Simulation summary

- As2 O1 S2 (space group P1), two-dimensional (2D) nanosheet, 2L: rVV10 conduction-band effective mass 1.49 m_0
- Cd2HgS2Se (space group Imm2), (010) surface, 8.4 Å film: PET-MAD-S 1.6 (machine-learned potential) surface formation energy 0.34 J m-2